With r2SCAN+rVV10, we obtain for the (013) surface of CdGa3SnP5 in P1 a surface energy per unit area of 0.9 J m-2.
With the Bethe-Salpeter equation for an X-ray absorption spectrum (on r2SCAN's bands), we obtain for carbon dioxide (CO2) in No. 205 a BSE-calculated cross-section σ at the first peak of the oxygen K-edge NEXAFS spectrum of 6.24 Mb.